DFT results

| crystal | system | functional | remark | piezoelectric tensor component d<sub>33</sub> [pm/V] | piezoelectric tensor component d<sub>31</sub> [pm/V] | piezoelectric tensor component d<sub>15</sub> [pm/V] | d33,f piezo coefficient of a clamped thin film (c-axis direction) [pm/V] |
|---|---|---|---|---|---|---|---|
| magnesium- and zirconium-codoped wurtzite AlN, with 16.7% and 16.7% of cation sites occupied, respectively | fully relaxed, single Al<sub>32</sub>Mg<sub>8</sub>Zr<sub>8</sub>N<sub>48</sub> SQS, single domain | DFT-r2SCAN | the same calculation in r2SCAN+rVV10 missed its lab check | 15.5 | -5.7 | -3.0 | 9.77 |
| zinc- and germanium-codoped wurtzite AlN, with 4.17% and 4.17% of cation sites occupied, respectively | fully relaxed, single Al<sub>44</sub>Zn<sub>2</sub>Ge<sub>2</sub>N<sub>48</sub> SQS, single domain | DFT-PBEsol | the same calculation in r2SCAN+rVV10 missed its lab check | 5.7 | -2.4 | -3.2 | 4.24 |